Computed values

According to r2SCAN with HSE06 band edges, a vacant zinc site in Ca₃Cu₂Zn₂As₄ (space group #164) has an acceptor ionization energy (0/1-) of 0.01 eV, a (0/1-) defect level below the bottom of the conduction band of 0.66 eV, a (1-/2-) defect level above the top of the valence band of 0.04 eV and a (1-/2-) defect level below the bottom of the conduction band of 0.63 eV.
According to r2SCAN with HSE06 band edges, a substitutional germanium impurity at the arsenic site in Ti₂Rh₂SbAs (space group #6) (site 1a at 0.25 0 0.24) has an acceptor ionization energy (0/1-) of 0.02 eV and a (0/1-) defect level below the bottom of the conduction band of 1.48 eV.